Compound & Space group & Theory & Remark & Result \\
\hline
Lu$_{6}$Co$_{30}$P$_{19}$ & P-6 & r²SCAN & - & Lu 5d orbital occupancy per atom 2.6; Lu 4f orbital occupancy per atom 14; E$_{F}$-referenced center of mass of the occupied Lu 4f partial DOS -4.61 eV; Co 3d orbital occupancy per atom 7.9; E$_{F}$-referenced center of mass of the occupied Co 3d partial DOS -2.26 eV; P 3p orbital occupancy per atom 3.7 \\
WCoRuIr & Pmmm & r²SCAN & metallic, and in good metals electrons carry most of the heat & carrier thermal conductivity at 300 K according to the Wiedemann–Franz law 75 W m-1 K-1; bulk-to-shear modulus ratio 1.63; v$_{l}$ 5.76 km s⁻¹; S-wave velocity V$_{S}$ 3.35 km s⁻¹; v$_{m}$ 3.71 km s⁻¹; Debye temperature T$_{D}$ 465 K; lower limit of lattice thermal conductivity 1.2 W m-1 K-1 \\
Sr$_{3}$Ca$_{3}$TiS$_{8}$ & R-3m & r2SCAN+rVV10 & - & d$_{NN}$(Ti–S) 2.51 Å; d$_{NN}$(Ca–S) 2.82 Å; d$_{NN}$(Sr–S) 2.93 Å \\
Ti$_{6}$InGa & P-6m2 & r²SCAN & - & spontaneous magnetization 0.002 T; spin polarization at E$_{F}$ 2 % \\